Within Boltzmann equation in PET-MAD, on a structure that the potential relaxed and DFT didn't, LaBiZnThO3 (P4/nmm, #129) (temperature: 300) is found to have an isotropic average of the lattice thermal conductivity κ_l at 300 K from MLP-based BTE calculations of 2.46 W/mK, a largest eigenvalue of the κ_l tensor at 300 K (MLIP + BTE) of 3.26 W/mK, a smallest eigenvalue of κ_lat (ML potential, phonon BTE, T = 300 K) of 0.86 W/mK, a lattice thermal conductivity anisotropy ratio κ_max/κ_min at 300 K (BTE, machine-learned potential) of 3.81, an orientation-averaged phonon thermal conductivity at 300 K excluding phonon-isotope scattering (BTE with MLIP force constants) of 2.47 W/mK and an avg. phonon linewidth/frequency (300 K, BTE, ML potential) of 3.19 %.
PbSnGeTe3 (Cm) was studied in r2SCAN+rVV10, where its maximum directional lattice thermal conductivity at 300 K from the Boltzmann transport equation with r2SCAN equals 1.10 W/mK.
silver aluminium diselenide (AgAlSe2) (P213, #198) was studied in r2SCAN+rVV10, where its theoretical density equals 4.98 g/cm³, its formation energy with respect to competing phases equals 53 meV atom⁻¹ and its cohesion energy equals 3.74 eV atom⁻¹. In the lab, AgAlSe2 (chalcopyrite, I-42d) shows a density of 5.07 g/cm³ (X-ray).
MgBe4TeSe4 (I-4, #82) was studied in r2SCAN+rVV10, where its enthalpy of formation equals -0.91 eV atom⁻¹.